Simulation summary

At the DFT-HSE06 level, TaTi<sub>3</sub>Cu<sub>6</sub>Ga<sub>2</sub> (Cm, no. 8) (remark: doubtful) shows an enthalpy of mixing ΔH<sub>mix</sub> from the Cmmm end members Ti<sub>2</sub>Cu<sub>3</sub>Ga and Ta<sub>2</sub>Cu<sub>3</sub>Ga of 11.18 meV atom⁻¹.